DFT results

Within HSE06 ΔSCF on r²SCAN+rVV10 geometries, a surface Hf atom (bonded to 4 O, and to 2 Cl of the adsorbate; 0.8 Å below the adsorbate-free surface's top heavy atom) beside intact adsorbed BCl3 on bare monoclinic HfO2(001) (coverage 0.95 per nm²) (remark: its lab check passed, but had no case like this; the surface is metastable, as it has a lower form; at best metastable, as a reacted form is lower; a bond of the surface opens; less sure for a transition metal in a compound) is found to have a Hf 4f7/2 binding energy shift relative to the substrate peak of 0.33 eV.